Simulation summary

We ran r²SCAN+rVV10//rev-vdW-DF2 on the reaction Ru(C2H5)Cl3* + H* → RuCl3* + C2H6* on Ru(0001) (remark: the same calculation in rev-vdW-DF2 missed its lab check; only an estimate, as no saddle converged; further bonds break past the saddle) and found that its barrier height from the separately adsorbed reactants is 0.93 eV.
We ran optB88-vdW//rev-vdW-DF2 on the reaction Mo(OH)Cl3* + H* → MoCl3* + H2O* on Mo(110) (remark: the same calculation in rev-vdW-DF2 missed its lab check; only an estimate, as no saddle converged; further bonds break past the saddle) and found that its barrier height from the separately adsorbed reactants is 1.88 eV.
When the Ir(CH$_{2}$CHCH$_{2}$)(CO)$_{3}$* + H* → Ir(CO)$_{3}$* + CH$_{3}$CHCH$_{2}$* step on the (111) surface of Ir is calculated with RPBE//rev-vdW-DF2 (remark: a bond is so stretched that an adsorbate may be little more than its pieces; a ligand is bound by another atom than usual; the saddle is only one stage's, and another may be higher; a lower path, on which other bonds change too, may exist; the barrier may be far too high, as the path may not begin at the reactant's lowest pose; DFT didn't follow the whole path), the barrier height from the separately adsorbed reactants is 1.63 eV.
When the step in which adsorbed RhCl(PF3)2 and adsorbed H react to give adsorbed Rh(PF3)2 and adsorbed HCl on Rh(211) is calculated with r²SCAN+rVV10//rev-vdW-DF2 (remark: the same calculation in rev-vdW-DF2 missed its lab check; a bond is so stretched that an adsorbate may be little more than its pieces; freeing the products takes more than this barrier; the barrier may be far too high, as the path may not begin at the reactant's lowest pose; probably too high; only an estimate, as no saddle converged; the slab's lower magnetic state isn't used; a reactant or product has no intact minimum), the barrier height from the separately adsorbed reactants is 1.42 eV.